DFT results

Within r²SCAN+rVV10, a (101̄0)-oriented surface of kotulskite (PdTe) (thickness t = 3.6 Å) (remark: doubtful: it includes the strain energy of another functional's geometry) is found to have a surface energy of 0.54 J/m2.
Within PET-OMat-S (machine-learned potential), the (001) surface of Ti2Ge [I4/mmm] (7.1 Å film) is found to have a surface energy of 1.40 J/m2.